Ga2GeSe (space group I-42d, No. 122); DFT-PBEsol; CBM effective mass: 0.02 m_0
Sr4Ca2SnGeTe8 (space group C2/m, No. 12); DFT (r2SCAN) (remark: doubtful); CBM effective mass: 0.27 m_0
Zn2HfSiO6 (space group R3); DFT (r2SCAN); CBM effective mass: 0.38 m_0
CdHgSSe (space group Pmn21); DFT (r2SCAN); CBM effective mass: 0.05 m_0
Zr3TiSe8 (space group R-3m); r2SCAN+D3(BJ) (remark: doubtful: the gap is so narrow that the bands may be inverted); CBM effective mass: 0.44 m_0
BaAl2Ga2O7 (space group P63/m, No. 176); DFT-PBEsol; CBM effective mass: 0.36 m_0
Zr2TiS4Se2 (space group Cm, No. 8), isolated sheet, 2L; r2SCAN+D3(BJ) (remark: doubtful); CBM effective mass: 0.55 m_0
Ba2SrTi2O7 (space group Cmmm, No. 65); DFT (r2SCAN); CBM effective mass: 0.67 m_0
Cs2PtHgBr6 (space group I4/mmm, No. 139); DFT-PBEsol; CBM effective mass: 0.13 m_0
ScSbTe3 (space group Pnma); BEEF-vdW; CBM effective mass: 0.54 m_0
PbSnSe2 (space group R3m, No. 160); rVV10 (remark: doubtful); CBM effective mass: 0.23 m_0
Cs2MnBr6 (space group Fm-3m, No. 225); DFT-PBEsol; CBM effective mass: 0.65 m_0
Na3LiTi4Ir4Sn4 (space group P-43m, No. 215); DFT (r2SCAN); CBM effective mass: 0.74 m_0
Cu4ICl3 (space group P-43m); DFT (r2SCAN); CBM effective mass: 0.26 m_0
Cu2SnCl6 (space group R3), sheet, 2 layers; rVV10; CBM effective mass: 0.29 m_0
Zn4Sb3PI4 (space group Cm, No. 8); PBEsol+D3; CBM effective mass: 0.16 m_0
La2PbI2 (space group P-3m1, No. 164), isolated sheet, 2L; r2SCAN+D3(BJ); CBM effective mass: 0.30 m_0
SnGe4C2Si (space group I-4, No. 82); DFT-PBEsol; CBM effective mass: 0.12 m_0
PbSn5Se5S (space group Cm, No. 8); DFT (r2SCAN) (remark: doubtful: the gap is so narrow that the bands may be inverted); CBM effective mass: 0.18 m_0
Mg2Cd3STe4 (space group R3m, No. 160); DFT (LDA); CBM effective mass: 0.10 m_0
Cs2BaHg2S4 (space group C2/m); DFT-PBEsol; CBM effective mass: 0.26 m_0
MgI2 (space group R-3m, No. 166), isolated sheet, 3L; HSE06+D3; CBM effective mass: 0.38 m_0
Pb10TeSSe8 (space group P-1, No. 2); MS0 (remark: doubtful); CBM effective mass: 0.14 m_0
K2CdGeSe2S2 (space group C2); DFT (r2SCAN); CBM effective mass: 0.54 m_0